Simulation summary

formula & space group & system & theory & remark & result \\
\hline
CaMg2H6 & P4/mmm & +0.8% biaxial strain in the (110) plane & LDA & without LO-TO splitting & highest zone-center phonon 1730 cm⁻¹ \\
Ag2POF5 & Imm2 & - & r²SCAN+D3(BJ) & - & calculated band gap 2.42 eV \\
BaSr2Cd2O5 & C2/m & - & LDA & - & volume 15.3 Å³ per atom \\
ScZr$_3$ & No. 25 & - & GGA-PBEsol & - & calculated band gap 0.00 eV \\
NiAu$_2$In & No. 123 & - & HSE & without LO-TO splitting & highest zone-center phonon 176 cm⁻¹ \\
MgCd$_2$O$_3$ & No. 9 & - & LDA & doubtful: it includes the strain energy of another functional's geometry & formation energy -1.78 eV per atom \\
H5NBr2 & Imm2 & - & PBEsol+D3(BJ) & - & calculated smallest direct gap 5.010 eV \\
Sc$_3$Ru$_2$Zn & No. 123 & - & PET-OMat-S (machine-learned potential) & - & shear modulus (Hill average) 45.90 GPa; Young's modulus (Hill average) 119.7 GPa; elastic constant C11 187.8 GPa; elastic constant C12 73.46 GPa; elastic constant C13 63.99 GPa; elastic constant C33 147.1 GPa \\